First-principles data

Formula; Symmetry; Method; Result
KZr2TaS6; P-31m, No. 162; r2SCAN+rVV10; ΔEf -1.6 eV/atom
YAlC; Cmcm, No. 63; r2SCAN+rVV10, from the optical spectrum; Drude plasma energy ħω_p 3.79 eV